Simulation summary

Task: estimate the ωB97X-D3(BJ) result for the first-order saddle point on the gas-phase protolysis pathway from PtF₆ + CH₃OH to Pt(CH₃O)F₅ + HF (2-step triplet route, step 2).
Answer: d(Pt–F) for the bond broken by the reaction 2.39 Å, Pt-F MBO (bond broken on reaction) 0.22, d(H–O) for the bond broken by the reaction 3.34 Å, H-O MBO (bond broken on reaction) 0.00, d(Pt–O) for the bond formed by the reaction 2.77 Å and platinum-oxygen bond order from Mayer analysis for the bond that the reaction forms 0.13